PBEsol gives a Sr-for-Ti substitution (next to 10 Pd and 4 Ti) in tetragonal Ti3Pd5 (P4/mmm) (1 in every 12 substituted) a near-Fermi-level density of states (DOS, window half-width ≈ 0.4 eV) of 0.787 states/eV per atom.